| formula | symmetry | system | method | remark | E_form [eV] |
|---|---|---|---|---|---|
| Zr₃RuRh₂ intermetallic | P4/mmm | Rh_Ru⁰, 24-atom cell, chemical potentials of the pure elements | PET-OMat-S (machine-learned potential) | - | -0.19 |
| Sr4Sb3 | I-43d | neutral Sb-on-Sr antisite, 28-atom cell, Sr-rich | PBEsol+D3(BJ) | doubtful: it includes the strain energy of another functional's geometry | 4.38 |
| ordered Cr₂In₀.₅Al₀.₅C | P6̄m2 | C_Al⁰, 32-atom cell, chemical potentials of the pure elements | DFT (PBEsol) | - | 3.76 |
| Sc2GeSe4 | R3m | neutral Ge-on-Se antisite (site 2 of 4), 28-atom cell, from the pure elements | TM | doubtful: it includes the strain energy of another functional's geometry | 4.06 |
| Mg3Cd3STe5 | P3m1 | neutral S vacancy, 48-atom cell, from the pure elements | rMS-RPBEl | doubtful: it includes the strain energy of another functional's geometry | 2.23 |
| MoI3 | Pmmn | neutral Mo interstitial, 32-atom cell, Mo-rich | MACE-MPA-0 (machine-learned potential) | doubtful: it includes the strain energy of another functional's geometry | 2.14 |
| AgCr₂H₄O₁₀Sc | P1̄ | V_O⁰ (site 3 of 5), 36-atom cell, chemical potentials of the pure elements | DFT (PBEsol) | - | 2.34 |
| CdHg2ZnTe4 | P-42m | neutral Cd vacancy, 32-atom cell, from the pure elements | r2SCAN+D3(BJ)-ATM | doubtful | 2.16 |
| Ta₃W₂Fe intermetallic | P4/mmm | V_Fe⁰, 24-atom cell, chemical potentials of the pure elements | vdW-DF-cx | doubtful: it includes the strain energy of another functional's geometry | 2.50 |
| H₆K₂O₆Sn | R3̄ | V_Sn⁰, 60-atom cell, chemical potentials of the pure elements | PET-OMat-S (machine-learned potential) | - | 7.87 |
| Hf₃Co₃Ga intermetallic | Cmcm | V_Co⁰ (9-fold site), 42-atom cell, chemical potentials of the pure elements | vdW-DF2 | doubtful: it includes the strain energy of another functional's geometry | 1.62 |
| ordered Zr₀.₅Ti₁.₅VSi₃ | Pm | v_Ti⁰ (next to 8 Si, 2 Ti and 2 V), 24-atom cell, chemical potentials of the pure elements | r2SCAN meta-GGA | - | 2.03 |
| magnesium lanthanum vanadium oxide (MgLa₂VO₆) | R3̄ | v_O⁰, 30-atom cell, chemical potentials of the pure elements | DFT (PBEsol) | - | 5.51 |
| MgSc2Zn | P4/mmm | neutral Mg vacancy, 32-atom cell, from the pure elements | GAM | doubtful: it includes the strain energy of another functional's geometry | 2.39 |
| Hf4SnSe10 | C2/m | neutral Se vacancy (site 3 of 5), 30-atom cell, from the pure elements | HSE06+D3(BJ) | doubtful: it includes the strain energy of another functional's geometry | 3.43 |
| ordered Sn₀.₁₂₅Si₀.₈₇₅C | C2 | V_Si⁰ (site 4 of 4), 48-atom cell, chemical potentials of the pure elements | SevenNet-l3i5 (machine-learned potential) | - | 6.58 |
| half-Heusler CuMgSb | - | Sbᵢ⁰, 24-atom cell, chemical potentials of the pure elements | r2SCAN meta-GGA | doubtful: a label or description may not fit the structure that was computed | 4.84 |
| SnGe11 | Pmm2 | neutral Ge interstitial, 24-atom cell, Ge-rich | BLYP | doubtful: it includes the strain energy of another functional's geometry | 4.41 |
| cadmium zinc sulfide (Cd₂ZnS₃) | Cm | V_S⁰ (site 3 of 6), 36-atom cell, chemical potentials of the pure elements | DFT (PBEsol) | - | 2.78 |
| titanium tungsten aluminum carbide (Ti₄WAl₂C₃) | R3m | Al_W⁰, 40-atom cell, chemical potentials of the pure elements | HSE06 hybrid DFT | doubtful: it includes the strain energy of another functional's geometry | 1.17 |
| Ti₆Rh₇Al₁₆ intermetallic | Fm3̄m | Rh_Ti⁰, 29-atom cell, chemical potentials of the pure elements | PET-OMat-S (machine-learned potential) | - | -0.04 |
| Y₃Al₂ intermetallic | P4/mbm | Al_Y⁰ (6-fold site), supercell of 30 atoms, under yttrium-rich conditions | PET-OMat-S (machine-learned potential) | - | 2.14 |
| Sr5MgZn2 | Fmmm | neutral Mg-on-Zn antisite, 32-atom cell, from the pure elements | DFT-LDA | doubtful: it includes the strain energy of another functional's geometry | 0.19 |
| As₄Ga₃In₃Sb₂ | Pm | V_In⁰ (site 3 of 3), 24-atom cell, chemical potentials of the pure elements | r2SCAN+D3(BJ)-ATM | doubtful | 2.41 |
| CuRhS₄Si | Imma | Siᵢ⁰, 56-atom cell, chemical potentials of the pure elements | BLYP | - | 2.80 |
| rhodium platinum nickel germanide (RhPtNi₂Ge₂) | P4mm | V_Rh⁰, 24-atom cell, chemical potentials of the pure elements | MS2 | doubtful: it includes the strain energy of another functional's geometry | 1.11 |
| francium lutetium fluoride (Fr₃LuF₆) | I4/m | V_Fr⁰ (8-fold site), 30-atom cell, chemical potentials of the pure elements | DFT (PBEsol) | - | 5.52 |
| C₃Si₂Ti | P3m1 | Hᵢ⁰, 54-atom cell, chemical potentials of the pure elements | DFT (PBEsol) | - | 0.52 |
| Ga5AlSb6 | Pmm2 | neutral O interstitial, 24-atom cell, from the pure elements | DFT (PBEsol) | - | -2.07 |
| ordered Sr₀.₅Ca₀.₅Te₂ | P4/nbm | V_Sr⁰, 24-atom cell, chemical potentials of the pure elements | DFT (PBEsol) | - | 4.09 |
| Sc2Pt3Al | R-3m | neutral Sc-on-Al antisite, 24-atom cell, from the pure elements | MACE-MPA-0 (machine-learned potential) | - | 0.59 |
| Na2In2SiS6 | Cc | neutral In-on-Na antisite (5-fold site), 44-atom cell, from the pure elements | DFT (PBEsol) | - | 2.02 |